First-principles data

DD-RSH-CAM predicts that lanthanum on the tungsten site in 2H-tungsten disulfide [No. 194] (remark: the carriers may be the host's own; not converged with the cell's size; less sure for a partly filled d or f shell; this method missed its lab check) has a transition level above valence band (0/-1) of 0.36 eV, a transition level below conduction band (0/-1) of 1.26 eV, a transition level above valence band (-1/-2) of 0.75 eV and a transition level below conduction band (-1/-2) of 0.87 eV.

transition-state theory on r²SCAN+rVV10 predicts that HfCl4 adsorbed on a full inhibitor layer of trimethoxy(propyl)silane (bound by Si(nPr)(OMe)3 → SiC5H13O2* + CH2O* + ½ H2; 2.0 per nm²), less one molecule per cell, on bare W(110) slab (simulation cell cross-section 1.48 nm²) (remark: not checked against measurements; the reference layer relaxed to a lower form; with estimated vibrations) has a Arrhenius activation energy of molecular desorption (250 °C) of 2.63 eV, a log10 of the prefactor of molecular desorption in s⁻¹ (250 °C) of 18.3, a log10 of the rate constant of molecular desorption in s⁻¹ (150 °C) of -13.0, a log10 of the rate constant of molecular desorption in s⁻¹ (250 °C) of -7.0 and a log10 of the rate constant of molecular desorption in s⁻¹ (350 °C) of -3.0.

HISS predicts that magnesium on the silicon site in quartz (silica) [No. 154] (overall spin moment 0 μB when the defect charge is 0, 1 μB when it is -1) (remark: it has rearranged away from the named sites; a lower electronic state was found; one vibration describes it poorly; such barriers missed their lab check, and real ones can be far lower) has a classical capture barrier from the configuration-coordinate curves (electron capture at charge 0) of 0.00 eV, a Marcus capture barrier (electron capture at charge 0) of 0.11 eV, a classical capture barrier from the configuration-coordinate curves (hole capture at charge -1) of 0.21 eV and a Marcus capture barrier (hole capture at charge -1) of 0.21 eV.

r²SCAN gives an O atom (bonded to 1 Ga and 2 Zn at 1.83 to 2.04 Å) in amorphous In-Ga-Zn-O (In:Ga:Zn = 4:2:3) (quenched sample no. 5, free of defects) (remark: such values missed their lab check; a learned potential made the glass) a quadrupole coupling C_Q of ¹⁷O of -4.31 MHz and a field-gradient asymmetry η of 0.84.